DFT results

[rev-vdW-DF2] CH2C(ads) → CH2(ads) + C(ads) on Mo(110): breaking C–C bond length in the transition state = 2.04 Å, imaginary frequency of the transition state (magnitude, rigid slab) = 440 cm^-1, net QTAIM charge on the adsorbate in the transition state = -1.46 e, ΔE_ZPE‡ for the forward reaction = -0.08 eV